## orthorhombic CoCs2Pd2S4 in Fmmm, neutral Cs-site vacancy, 36-atom host supercell
r²SCAN results
computed widest gap near the Fermi level: 0.482 eV
computed gap between filled and empty levels: 0.000 eV

## rhombohedral Ag4Al2Mg in R-3m, (0001)-oriented surface, d_slab = 20.8 Å
HSE results
computed band gap: 0.00 eV

## Mg2Co3Ga, (10-10) film, about 8 Å thick (on the ordered crystal's own axes), with Ru for the outermost Co
GGA-PBEsol results
density of states within about 0.2 eV of the Fermi level: 1.010 states/eV per atom
spin polarisation near the Fermi level: -45.18 %
largest spin moment on one atom: 1.393 μB

## rhombohedral AgCl6Na2Tl in R3, Pb replacing Tl, 1 in every 4 substituted
DD-r2SCANH results
remark: doubtful
net spin moment of the cell: 1 μB

## wurtzite-stannite Cu2HgSe4Si, Ti replacing Hg, 1 in every 4 substituted
HSE results
remark: doubtful
computed widest gap near the Fermi level: 0.862 eV

## hexagonal Rh2YZn3 in P6/mmm, Al replacing Zn, 1 in every 18 substituted
WC results
remark: doubtful: it includes the strain energy of another functional's geometry
substitution energy: -0.72 eV

## tetragonal Al4IrPt3Y2 in P-4m2, Ta replacing Y, 1 in every 8 substituted
GGA-PBEsol results
density of states within about 0.4 eV of the Fermi level: 0.546 states/eV per atom

## tetragonal Ag2AlCuSe4 in I-4, In replacing Cu, 1 in every 4 substituted
PBEsol+DMFT results
largest lasting moment of a d shell in the paramagnet: 0.026 μB
largest instantaneous moment of a d shell: 0.404 μB

## tetragonal CrRu5Si4 in P4/mmm, (110)-oriented surface, d_slab = 8.2 Å
r²SCAN results
remark: not the ground state
surface energy: 1.98 J/m²

## TaNbCo3Cu in Amm2, Mo substituting for Ta, 1 in 6
r2SCAN-L results
remark: doubtful: it includes the strain energy of another functional's geometry
substitution energy: 0.47 eV

## infinite-layer LaNiO2, C replacing O, 1 in every 16 substituted
r²SCAN results
remark: doubtful
density of states within about 0.4 eV of the Fermi level: 0.128 states/eV per atom
spin polarisation near the Fermi level: -37.70 %
net spin moment of the cell: 2.323 μB
largest spin moment on one atom: 0.958 μB

## CrSnO2 in P63/mmc
PBEsol+U results
remark: doubtful
density of states within about 0.4 eV of the Fermi level: 0.127 states/eV per atom

## tetragonal CuMoTi in P4/nmm, (100)-oriented surface, d_slab = 4.7 Å
HSE results
computed band gap: 0.00 eV

## tetragonal Ni4Sb2Y in P42/mnm, neutral Sb-site vacancy, 28-atom host supercell
r²SCAN results
mean outward shift of the defect site's first shell of neighbours: -0.040 Å
largest shift of a host atom: 1.407 Å

## BiSb2GaSe6, neutral Sb vacancy (5-fold site) in a sheet, 20-atom cell
HSE results
remark: doubtful
electron affinity: 5.20 eV

## AlNi4, film, in (001) orientation,, with a thickness of about 7 Å
HSE results
remark: doubtful: a missing or small moment may come from starting with too little spin, or none
density of states within about 0.2 eV of the Fermi level: 0.595 states/eV per atom